Calculated properties

[r²SCAN] Cu6Zn3Sn3Se4S8 in Cm: m_e* = 0.10 m₀
[r²SCAN] K2Rh2GeO6 in #12: m_e* = 3.40 m₀